Calculated properties

| formula | symmetry | functional | remark | Pugh's ductility index (B/G) | longitudinal wave velocity [km s⁻¹] | transverse sound velocity [km s⁻¹] | average elastic wave velocity v_m [km s⁻¹] | Debye temperature [K] | minimum lattice thermal conductivity κ_min [W/m-K] | measured |
|---|---|---|---|---|---|---|---|---|---|---|
| CrSb2 | Pnnm, #58 | r2SCAN | - | 1.46 | 4.28 | 2.56 | 2.84 | 295 | 0.64 | Debye temperature 290 K (marcasite/loellingite type, 90 K, calorimetric, maximum of the temperature-dependent Debye temperature) |
| Sr3AuGa3Ge2 | P-62m, #189 | r2SCAN | metallic, and in good metals electrons carry most of the heat | 1.65 | 3.89 | 2.25 | 2.50 | 260 | 0.57 | - |
| Ca2IrPtZn | Imm2, #44 | r2SCAN | metallic, and in good metals electrons carry most of the heat | 2.33 | 4.10 | 2.14 | 2.39 | 261 | 0.62 | - |
| Ba3Rh4In4 | I-43m, #217 | r2SCAN | metallic, and in good metals electrons carry most of the heat | 2.65 | 3.76 | 1.89 | 2.12 | 213 | 0.48 | - |
| Mg16ZrAl12 | R3m, #160 | r2SCAN | metallic, and in good metals electrons carry most of the heat | 1.96 | 6.45 | 3.55 | 3.96 | 438 | 1.0 | - |
| YMg2Al | P4/mmm, #123 | r2SCAN | metallic, and in good metals electrons carry most of the heat | 1.70 | 5.64 | 3.24 | 3.60 | 377 | 0.84 | - |
| CrRhPd2 | P4/mmm, #123 | r2SCAN | metallic, and in good metals electrons carry most of the heat | 2.27 | 5.31 | 2.80 | 3.13 | 384 | 1.0 | - |
| NbNi5 | F-43m, #216 | r2SCAN | metallic, and in good metals electrons carry most of the heat | 2.04 | 6.41 | 3.49 | 3.89 | 512 | 1.5 | - |